Computed values

Within r2SCAN, U₂Ni₂Sn in #127 (remark: metallic, and in good metals electrons carry most of the heat) is found to have a ratio of bulk modulus to shear modulus of 2.76, a longitudinal wave velocity of 3.67 km s⁻¹, a transverse elastic wave velocity v_t of 1.81 km s⁻¹, an average sound velocity of 2.04 km s⁻¹, a Debye temp. of 225 K and a κ_L,min of 0.56 W m-1 K-1.
LaRhCuZn in R3m was studied in r2SCAN (remark: metallic, and in good metals electrons carry most of the heat), where its ratio of bulk modulus to shear modulus equals 3.11, its longitudinal wave velocity equals 3.88 km s⁻¹, its transverse elastic wave velocity v_t equals 1.84 km s⁻¹, its average sound velocity equals 2.07 km s⁻¹, its Debye temp. equals 229 K and its κ_L,min equals 0.58 W m-1 K-1.
MgRu₂O₆ in #162 was studied in r2SCAN, where its ratio of bulk modulus to shear modulus equals 1.96, its longitudinal wave velocity equals 6.26 km s⁻¹, its transverse elastic wave velocity v_t equals 3.45 km s⁻¹, its average sound velocity equals 3.85 km s⁻¹, its Debye temp. equals 516 K and its κ_L,min equals 1.5 W m-1 K-1.
Within r2SCAN, Mn₂C in #60 (remark: metallic, and in good metals electrons carry most of the heat) is found to have a ratio of bulk modulus to shear modulus of 1.68, a longitudinal wave velocity of 6.58 km s⁻¹, a transverse elastic wave velocity v_t of 3.79 km s⁻¹, an average sound velocity of 4.21 km s⁻¹, a Debye temp. of 572 K and a κ_L,min of 1.6 W m-1 K-1.
Gd2TiO5 in Pnma was studied in r2SCAN, where its ratio of bulk modulus to shear modulus equals 2.12, its longitudinal wave velocity equals 5.65 km s⁻¹, its transverse elastic wave velocity v_t equals 3.04 km s⁻¹, its average sound velocity equals 3.39 km s⁻¹, its Debye temp. equals 425 K and its κ_L,min equals 1.2 W m-1 K-1.
RhZn8 in I4/mmm was studied in r2SCAN (remark: metallic, and in good metals electrons carry most of the heat), where its ratio of bulk modulus to shear modulus equals 3.26, its longitudinal wave velocity equals 4.41 km s⁻¹, its transverse elastic wave velocity v_t equals 2.06 km s⁻¹, its average sound velocity equals 2.32 km s⁻¹, its Debye temp. equals 288 K and its κ_L,min equals 0.83 W m-1 K-1.
TbZn₃ in #62 was studied in r2SCAN (remark: metallic, and in good metals electrons carry most of the heat), where its ratio of bulk modulus to shear modulus equals 1.87, its longitudinal wave velocity equals 4.12 km s⁻¹, its transverse elastic wave velocity v_t equals 2.30 km s⁻¹, its average sound velocity equals 2.56 km s⁻¹, its Debye temp. equals 291 K and its κ_L,min equals 0.71 W m-1 K-1.
ScZrAl₂ in #47 was studied in r2SCAN (remark: metallic, and in good metals electrons carry most of the heat), where its ratio of bulk modulus to shear modulus equals 1.65, its longitudinal wave velocity equals 6.40 km s⁻¹, its transverse elastic wave velocity v_t equals 3.71 km s⁻¹, its average sound velocity equals 4.11 km s⁻¹, its Debye temp. equals 457 K and its κ_L,min equals 1.1 W m-1 K-1.
Al₂GeS₄ in #12 was studied in r2SCAN, where its ratio of bulk modulus to shear modulus equals 1.72, its longitudinal wave velocity equals 6.24 km s⁻¹, its transverse elastic wave velocity v_t equals 3.57 km s⁻¹, its average sound velocity equals 3.97 km s⁻¹, its Debye temp. equals 441 K and its κ_L,min equals 1.0 W m-1 K-1.
Ta₃MoFe₂ in #123 was studied in r2SCAN (remark: metallic, and in good metals electrons carry most of the heat), where its ratio of bulk modulus to shear modulus equals 2.85, its longitudinal wave velocity equals 4.85 km s⁻¹, its transverse elastic wave velocity v_t equals 2.37 km s⁻¹, its average sound velocity equals 2.66 km s⁻¹, its Debye temp. equals 320 K and its κ_L,min equals 0.87 W m-1 K-1.
Within r2SCAN, La₂Pd₂GeSb in #187 (remark: metallic, and in good metals electrons carry most of the heat) is found to have a ratio of bulk modulus to shear modulus of 2.83, a longitudinal wave velocity of 4.07 km s⁻¹, a transverse elastic wave velocity v_t of 1.99 km s⁻¹, an average sound velocity of 2.24 km s⁻¹, a Debye temp. of 229 K and a κ_L,min of 0.53 W m-1 K-1.
Si₂Te in #63 was studied in r²SCAN+rVV10, where its ratio of bulk modulus to shear modulus equals 1.76, its longitudinal wave velocity equals 4.12 km s⁻¹, its transverse elastic wave velocity v_t equals 2.34 km s⁻¹, its average sound velocity equals 2.60 km s⁻¹, its Debye temp. equals 262 K and its κ_L,min equals 0.56 W m-1 K-1.
Within r2SCAN, Sr₃YIrO₆ in #167 is found to have a ratio of bulk modulus to shear modulus of 1.90, a longitudinal wave velocity of 5.48 km s⁻¹, a transverse elastic wave velocity v_t of 3.05 km s⁻¹, an average sound velocity of 3.40 km s⁻¹, a Debye temp. of 417 K and a κ_L,min of 1.1 W m-1 K-1.
BaBiMgF₇ in #14 was studied in r2SCAN, where its ratio of bulk modulus to shear modulus equals 2.24, its longitudinal wave velocity equals 3.68 km s⁻¹, its transverse elastic wave velocity v_t equals 1.95 km s⁻¹, its average sound velocity equals 2.18 km s⁻¹, its Debye temp. equals 265 K and its κ_L,min equals 0.70 W m-1 K-1.
Within r2SCAN, CsWO₂F₃ in #74 is found to have a ratio of bulk modulus to shear modulus of 2.77, a longitudinal wave velocity of 2.56 km s⁻¹, a transverse elastic wave velocity v_t of 1.27 km s⁻¹, an average sound velocity of 1.42 km s⁻¹, a Debye temp. of 160 K and a κ_L,min of 0.40 W m-1 K-1.
Ba2Cr3As2O2 in I4/mmm was studied in r2SCAN (remark: metallic, and in good metals electrons carry most of the heat), where its ratio of bulk modulus to shear modulus equals 1.63, its longitudinal wave velocity equals 4.76 km s⁻¹, its transverse elastic wave velocity v_t equals 2.76 km s⁻¹, its average sound velocity equals 3.07 km s⁻¹, its Debye temp. equals 341 K and its κ_L,min equals 0.80 W m-1 K-1.
Within r2SCAN, Ni₅Rh₃ in #119 (remark: metallic, and in good metals electrons carry most of the heat) is found to have a ratio of bulk modulus to shear modulus of 2.15, a longitudinal wave velocity of 5.95 km s⁻¹, a transverse elastic wave velocity v_t of 3.19 km s⁻¹, an average sound velocity of 3.56 km s⁻¹, a Debye temp. of 462 K and a κ_L,min of 1.3 W m-1 K-1.
Within r2SCAN, Y₂Zn₅Ga in #63 (remark: metallic, and in good metals electrons carry most of the heat) is found to have a ratio of bulk modulus to shear modulus of 1.86, a longitudinal wave velocity of 4.72 km s⁻¹, a transverse elastic wave velocity v_t of 2.64 km s⁻¹, an average sound velocity of 2.94 km s⁻¹, a Debye temp. of 331 K and a κ_L,min of 0.80 W m-1 K-1.
Within r2SCAN, CsPbPO₄ in #62 is found to have a ratio of bulk modulus to shear modulus of 2.23, a longitudinal wave velocity of 2.82 km s⁻¹, a transverse elastic wave velocity v_t of 1.49 km s⁻¹, an average sound velocity of 1.67 km s⁻¹, a Debye temp. of 188 K and a κ_L,min of 0.46 W m-1 K-1.
Within r²SCAN+rVV10, SbCl₂F₅ in #2 is found to have a ratio of bulk modulus to shear modulus of 1.96, a longitudinal wave velocity of 3.06 km s⁻¹, a transverse elastic wave velocity v_t of 1.69 km s⁻¹, an average sound velocity of 1.88 km s⁻¹, a Debye temp. of 208 K and a κ_L,min of 0.49 W m-1 K-1.
Within r2SCAN, LaInAl₃ in #74 (remark: metallic, and in good metals electrons carry most of the heat) is found to have a ratio of bulk modulus to shear modulus of 1.60, a longitudinal wave velocity of 4.95 km s⁻¹, a transverse elastic wave velocity v_t of 2.89 km s⁻¹, an average sound velocity of 3.20 km s⁻¹, a Debye temp. of 339 K and a κ_L,min of 0.76 W m-1 K-1.
La2MgPtO6 in P21/c was studied in r2SCAN, where its ratio of bulk modulus to shear modulus equals 2.22, its longitudinal wave velocity equals 5.66 km s⁻¹, its transverse elastic wave velocity v_t equals 3.01 km s⁻¹, its average sound velocity equals 3.36 km s⁻¹, its Debye temp. equals 431 K and its κ_L,min equals 1.2 W m-1 K-1.
Within r²SCAN+rVV10, Cs2Pd3Se4 in Fmmm is found to have a ratio of bulk modulus to shear modulus of 2.28, a longitudinal wave velocity of 2.63 km s⁻¹, a transverse elastic wave velocity v_t of 1.38 km s⁻¹, an average sound velocity of 1.54 km s⁻¹, a Debye temp. of 151 K and a κ_L,min of 0.32 W m-1 K-1.
CaPd2Sn in Pmmn was studied in r2SCAN (remark: metallic, and in good metals electrons carry most of the heat), where its ratio of bulk modulus to shear modulus equals 2.51, its longitudinal wave velocity equals 3.23 km s⁻¹, its transverse elastic wave velocity v_t equals 1.65 km s⁻¹, its average sound velocity equals 1.85 km s⁻¹, its Debye temp. equals 199 K and its κ_L,min equals 0.47 W m-1 K-1.